DFT results

crystal & case & theory & remark & core-level O 1s binding-energy shift (relative to its element's mean in the defect-free film) [eV] \\
\hline
amorphous InGaZnO4 & O atom (neighbours Ga at 1.81 Å (which has 4 O), Zn at 1.96 Å (4 O), Zn at 1.96 Å (4 O); 2.81 Å from the defect) at an O vacancy (charge 0; the missing O was bonded to 1 In, 1 Ga and 2 Zn; nearest metals In at 1.7 Å, Ga at 1.7 Å, Zn at 2.4 Å, Zn at 2.8 Å and In at 3.6 Å) & r²SCAN ΔSCF & not checked against measurements; a learned potential made the glass & -0.43 \\